Simulation summary

DFT-r2SCAN gives lutetium hafnate in C2/m a volume per atom of 15.6 A^3/atom. rVV10 gives C<sub>2</sub>H<sub>4</sub>Se<sub>2</sub> in Pna2<sub>1</sub> a volume per atom of 15.0 A^3/atom.